Computed values

r2SCAN meta-GGA predicts that V_Si near the SiO2/Si0.5Ge0.5(001) interface (Si0.5Ge0.5 strain-relaxed) (0.8 Å into the Si0.5Ge0.5 from interface 2, at a site bonded to 1 Ge + 2 O + 1 Si) (remark: one site in one model; one charge is only metastable; includes a wider rearrangement of the stack; the same calculation in HSE06 missed its lab check) has a Fermi level position above the Si0.5Ge0.5 VBM where the stable charge state changes between +2 and +1 of -0.41 eV and a Fermi level position above the Si0.5Ge0.5 VBM where the stable charge state changes between +1 and 0 of -0.34 eV.